First-principles data

We ran r2SCAN on HSE06 geometries on the Ti_{i} defect in beta-trisilicon tetranitride (charge +2, spin 1, about S6 symmetry, nucleus: N with 3 Si at 1.73 to 1.75 Å, 3.25 Å from the atom with the most spin, mean of 6 alike) (remark: in a test radical the isotropic part was over 25% off the all-electron value) and found that its isotropic hyperfine parameter A_iso of ¹⁴N is 0.88 MHz and its axial part b of the ¹⁴N hyperfine interaction (A∥ = a_iso + 2b) is 0.34 MHz.